With r²SCAN, we obtain for the (001) surface plane of LiPrGe2 (Pnma, #62) (Ge termination above Li) a specific surface energy of 1.06 J m⁻².

With r²SCAN, we obtain for the (100) surface plane of Ba2V2O7 (P-1, #2) (half a plane of O termination above O) a specific surface energy of 0.46 J m⁻².

Calculations on the (001) surface plane of Sr2MnReO6 double perovskite (half a plane of Sr2O2 termination above 2 O, MnRe, 2 O, Sr2O2 and 2 O) with r²SCAN yield a specific surface energy of 1.13 J m⁻².

With r²SCAN, we obtain for the (10-1) surface plane of YSc5N6 (C2/m, #12) (YSc5N6 termination above YSc5N6) a specific surface energy of 1.27 J m⁻².

Calculations on the (11-20) surface plane of La2MgVO6 (R-3, #148) (O termination above O and O) with r2SCAN+U yield a specific surface energy of 1.21 J m⁻².

Calculations on the (021) surface plane of BaLaSi2 (Cmcm, #63) (La termination above Si) with r²SCAN yield a specific surface energy of 0.64 J m⁻².

With r²SCAN, we obtain for the (011) surface plane of La2HfSe5 (Pnma, #62) (La termination above Se) a specific surface energy of 0.53 J m⁻².

Calculations on the (110) surface of Cu3PSe4 (Pmn21) (ending in CuSe over CuSe and Cu) with r²SCAN yield a specific surface energy of 0.21 J m⁻².

With r²SCAN, we obtain for the (001) surface plane of LiSi2B (P4_2/nmc, #137) (Li termination above Si) a specific surface energy of 1.56 J m⁻².

Calculations on the (110) surface plane of β-MnB4O7 (B termination above O) with r2SCAN+U yield a specific surface energy of 0.53 J m⁻².

With r²SCAN, we obtain for the (110) surface plane of Dy3InN (Pm-3m, #221) (half a plane of Dy termination above DyInN) a specific surface energy of 1.50 J m⁻².

With r²SCAN, we obtain for the (011) surface of Mg(ClO4)2 (P21/c) (ending in O over half a plane of O, Cl and 2 O) a specific surface energy of 0.24 J m⁻².

Calculations on the (111) surface plane of CsCl-type LaHg (half a plane of Hg termination above La) with r²SCAN yield a specific surface energy of 0.87 J m⁻².

Calculations on the (100) surface plane of LaPdIn5 (P4/mmm, #123) (half a plane of In termination above LaPdIn2) with r²SCAN yield a specific surface energy of 0.82 J m⁻².

Calculations on the (001) surface plane of HfCo2Si2 (I4/mmm, #139) (half a plane of Hf termination above Si) with r²SCAN yield a specific surface energy of 2.18 J m⁻².

With r²SCAN, we obtain for the (100) surface plane of Sc2Pt3Si2 (Pbam, #55) (Pt termination above Sc) a specific surface energy of 1.83 J m⁻².

With r²SCAN, we obtain for the (100) surface plane of L21 ScCu2Al (half a plane of Cu termination above ScAl) a specific surface energy of 1.88 J m⁻².

Calculations on the (10-10) surface plane of CrAs (P6_3/mmc, #194) (As termination above 2 Cr) with r²SCAN yield a specific surface energy of 1.39 J m⁻².

Calculations on the (100) surface of P2S7 (P21/c) (ending in S over S, P, S, S and S) with r2SCAN+rVV10 yield a specific surface energy of 0.19 J m⁻².

With r2SCAN+rVV10, we obtain for the (010) surface of Sr6Se5S (C2/m) (ending in Sr2Se2 over Sr2SeS) a specific surface energy of 0.92 J m⁻².

With r2SCAN+U, we obtain for the (100) surface of CaMnP2O7 (P-1) (ending in O over O) a specific surface energy of 0.60 J m⁻².

With r2SCAN+rVV10, we obtain for the (10-10) surface plane of In2Te (P-3m1, #164) (In termination above Te) a specific surface energy of 0.40 J m⁻².

With r²SCAN, we obtain for the (001) surface plane of Zn3BeSe4 (I-42m, #121) (half a plane of Zn termination above 2 Se) a specific surface energy of 0.68 J m⁻².

With r²SCAN, we obtain for the (110) surface plane of Ba2PtO3 (Immm, #71) (half a plane of O termination above Ba2PtO2) a specific surface energy of 0.72 J m⁻².